With MS0, we obtain for a Fe-for-Ti substitution in 1T-titanium(IV) sulfide (substituted fraction x = 1/9) a total magnetization of the cell of 2.001 Bohr magnetons and a largest local magnetic moment (spin contribution) of 1.838 Bohr magnetons.
Calculations on tetragonal Sc₂N(001) surface [I4₁/amd] (11.8 Å thick) with GGA-PBEsol yield a surface formation energy of 1.35 J/m².
With vdW-DF3-opt2, we obtain for a (010) film of CrRh2 (about 14 Å thick ({10-10} on the underlying hexagonal axes), with Ir for the outermost Rh) an E_vac − EF of 5.71 eV.
Calculations on S substituting for Se in Cu2HgSnSe2Te2 [C2] (1 in 8) with GGA-PBEsol yield a substitutional energy of -0.11 eV.
Calculations on In2Se [P21/m] with HSE06 yield an average DOS within approximately ±0.4 eV of the Fermi level of 0.212 states/eV per atom.
Calculations on a neutral missing Mg atom (12-fold site) in hexagonal BaMg₆Ga₄ [P-6m2] (33-atom cell, chemical potentials of the pure elements) with MACE-MPA-0 (machine-learned potential) yield a formation energy E_f of 0.63 eV.
Calculations on Si substituting for Se in rock-salt SnSe [Fm-3m] (1 in 16) with HSE06 yield a calculated energy separation between the highest filled and lowest empty states of 0.000 eV.
Calculations on Zr3MoW [Cmcm] with r²SCAN yield a ΔHf of 0.15 eV per atom.
Calculations on tetragonal Mg₄LaIr₂(001) surface [P4₂/mnm] (10.0 Å thick) with r2SCAN+rVV10 yield an average DOS within approximately ±0.2 eV of the Fermi level of 0.438 states/eV per atom.
Calculations on HfW3N2 [P4mm] with HSE06 yield an elastic stiffness c33 of 555.5 GPa, an elastic stiffness c44 of 150.4 GPa and a polycrystalline Poisson's ratio ν (Hill average) of 0.271.
Calculations on a Ta-for-vanadium substitution (site 4 of 4) in trigonal HfV₈Mo₃ [P3m1] (substituted fraction x = 1/24) with r²SCAN yield a lattice parameter a of 5.030 Å, a cell length c of 8.079 Å, an avg. dopant–NN distance (12 neighbors) of 2.762 Å and a change in cell volume per atom of 1.098 %.
Calculations on a neutral Ni-on-Si antisite defect (next to 3 Co and 1 Ni) in rhombohedral Hf₂CoNiSi₂ [R3m] (24-atom cell, chemical potentials of the pure elements) with MACE-MPA-0 (machine-learned potential) yield a formation energy E_f of 2.58 eV.